Calculated properties

## amorphous oxide with a metal composition of In:Ga:Zn = 1:3:2, Ga atom (bonded to 4 O; 3.58 Å from the defect) at interstitial H (charge -1; as H on metal; nearest metals Zn at 1.7 Å, Zn at 1.7 Å, Ga at 2.6 Å, Ga at 3.0 Å and Zn at 3.6 Å)
DFT-r2SCAN results
remark: not checked against measurements; a learned potential made the glass; usually not the lowest form at this charge; without the cell's charged background, about 0.2 eV higher per unit of positive charge; with the core hole its sign may differ
initial-state Ga 1s core-level shift (CLS) from the mean Ga binding energy in the defect-free film: 0.06 eV
Ga 1s binding energy shift in the initial-state approximation, relative to the same atom without the defect: -0.05 eV